Calculated properties

compound & symmetry & system & theory & typical Nb–Nb nearest-neighbor distance [Å] & typical dNN(Nb→Rh) [Å] & typical Rh–Rh nearest-neighbor distance [Å] \\
\hline
Rh & #225 & niobium atoms randomly occupying rhodium lattice sites, 12.0 per 100 lattice sites & DFT-PBEsol & 2.94 & 2.61 & 2.66 \\